- monoclinic Sr4Cu3Pd (Pm): PBEsol formation energy -0.19 eV atom⁻¹